Computed values

compound; system; theory; remark; activation energy of diffusion [eV]
additional F atom in a-W2C; one supercell, highest-energy transition state of the easiest percolating path, with W atoms at 2.05, 2.05 and 2.06 Å, ZPE not included; RPBE on rescaled r2SCAN geometries; "not checked against measurements; a most stable site has a host atom moved to another place, and a lower one may have been missed; an unconverged hop may be higher; for H in metallic glasses such barriers are mostly above the measured ones; a learned potential made the glass"; 2.82